Calculated properties

We ran SCAN on LiMgAuSn [F-43m, cubic] and found that its formation enthalpy is -0.58 eV/atom.
We ran PBE on HfSn3O8 [P-4m2, tetragonal] (remark: doubtful: it includes the strain energy of another functional's geometry) and found that its formation enthalpy is -1.86 eV/atom.
When GeF2 [P212121, orthorhombic] is calculated with PBE (remark: doubtful: it includes the strain energy of another functional's geometry), the formation enthalpy is -2.08 eV/atom. In the lab, GeF2 (P212121) shows a formation enthalpy of -157.3 kcal/mol (single crystal, 298 K, fluorine bomb calorimetry).
When Ca6MnN5 [P63/mcm, hexagonal] (FM) is calculated with PBEsol, the formation enthalpy is -0.96 eV/atom.
When GaSc3N4 [P-43m] is calculated with PBE, the formation enthalpy is -1.25 eV/atom.
We ran PBE on TaNbS5 [Imma, orthorhombic] and found that its formation enthalpy is -0.63 eV/atom.
When Au2AgIn2 [P3m1, trigonal] is calculated with PBE+D3(BJ), the formation enthalpy is 0.03 eV/atom.
When Nb2Mo2CN3 [P3m1, trigonal] is calculated with PBEsol, the formation enthalpy is -0.79 eV/atom.